[rev-vdW-DF2] Ru/Si-terminated CsCl-type RuSi(110) precovered with 10.3 O per nm², with OH adsorbed, in-plane cell area 0.97 nm² (remark: the surface itself rearranges; the layer rearranges into a lower form than its reference; may include a further rebuilding of the surface): net Bader charge on the adsorbate = -0.77 e, work function change on adsorption = -0.25 eV, highest harmonic wavenumber of the adsorbate = 3610 cm-1
[rev-vdW-DF2] atomic iodine on the silicon-terminated (112) face of tetragonal MoSi2 precovered with chlorine at 8.1 atoms/nm², in-plane cell area 1.24 nm² (remark: the surface itself rearranges; the layer rearranges into a higher form than its reference, and a lower one may exist; the layer has a lower arrangement that the search missed; may include a further rebuilding of the surface): net Bader charge on the adsorbate = -0.37 e, work function change on adsorption = -0.15 eV, highest harmonic wavenumber of the adsorbate = 136 cm-1
[rev-vdW-DF2] NO adsorbed on Mo(110) precovered with 1.1 PhMe per nm², in-plane cell area 1.75 nm²: net Bader charge on the adsorbate = -1.45 e, work function change on adsorption = 0.07 eV, highest harmonic wavenumber of the adsorbate = 623 cm-1
[r2SCAN+rVV10] methanol on clean Ru(10-10), molecular adsorption, coverage 1.09 nm⁻²: net Bader charge on the adsorbate = 0.04 e, work function change on adsorption = -0.79 eV
[r2SCAN+rVV10] EtNH2 adsorbed on bare monoclinic HfO2(-111), coverage 0.76 per nm², intact: net Bader charge on the adsorbate = 0.07 e, vacuum level shift on adsorption = -0.62 eV
[rev-vdW-DF2] TiCpCl3 adsorbed on Al-terminated γ-TiAl(110) precovered with 6.6 H per nm², 1.37 nm² cell (remark: the layer rearranges into a lower form than its reference): net Bader charge on the adsorbate = -1.45 e, work function change on adsorption = 0.13 eV, highest harmonic wavenumber of the adsorbate = 3162 cm-1
[r2SCAN+rVV10] PH3 on clean Re(0001), molecular adsorption, coverage 0.95 nm⁻² (remark: at best metastable, as a reacted form is lower in r2SCAN+rVV10): net Bader charge on the adsorbate = 0.06 e, work function change on adsorption = -0.59 eV
[rev-vdW-DF2] Ni(CH2CHCH2)* on Al-terminated NiAl(100): net Bader charge on the adsorbate = -2.21 e, work function change on adsorption (one adsorbate per 1.0 nm²) = -0.22 eV, highest harmonic wavenumber of the adsorbate = 3074 cm-1
[r2SCAN+rVV10] atomic N adsorbed on bare Au(111), coverage 0.86 per nm² (remark: the real surface's reconstruction is left out): net Bader charge on the adsorbate = -0.68 e, work function change on adsorption = 0.15 eV, magnitude of the adsorbate's Hirshfeld spin moment = 0.00 μB
[rev-vdW-DF2] SiHI2 adsorbed on Si-terminated TaSi2(10-12) precovered with 7.9 CH3O per nm², 1.53 nm² cell (remark: the surface itself rearranges; the layer rearranges into a lower form than its reference; the search may have missed a lower arrangement of the layer; may include a further rebuilding of the surface): net Bader charge on the adsorbate = -0.62 e, work function change on adsorption = 0.93 eV, highest harmonic wavenumber of the adsorbate = 2139 cm-1
[rev-vdW-DF2] Ir(CH2CHCHCH2)Cp adsorbed on Ir(211) precovered with 1.6 (Cp) per nm², 1.82 nm² cell: net Bader charge on the adsorbate = -0.05 e, work function change on adsorption = -0.40 eV, highest harmonic wavenumber of the adsorbate = 3153 cm-1
[rev-vdW-DF2] CH2C(C)C(C)CH2 on Al/Ru-terminated RuAl(110): net Bader charge on the adsorbate = -1.65 e, work function change on adsorption (one adsorbate per 1.01 nm²) = -0.38 eV, highest harmonic wavenumber of the adsorbate = 3115 cm-1